Crystal, Symmetry, System, Functional, Lowest optical phonon at the zone centre (negative if imaginary) [cm⁻¹]
HgMgSe2, "Pmc21, no. 26", "+3.6% biaxial strain in the (001) plane, other dimensions held", PET-OMAD-S+D3(BJ) (machine-learned potential), 18.42
In4GaPAs4, Imm2, -1.6% uniaxial strain along [010], r2SCAN, 44.94